DFT results

Calculations on WIr2Co (I4/mmm) (spins 90° spiral) with GGA-PBEsol yield a magnetic moment per atom of 0.00 μ_B/atom.
With MS-B86bl, we obtain for InCrO₂ (C2/m, #12) a magnetic moment per atom of 0.00 μ_B/atom.
With BEEF-vdW, we obtain for BaSrMnZn2As2O2 (I4mm) (+0.5% biaxial strain in the (001) plane) a magnetic moment per atom of 0.54 μ_B/atom.
Calculations on HfMn3Mg8 (P3m1) with GGA-PBEsol yield a magnetic moment per atom of 0.81 μ_B/atom.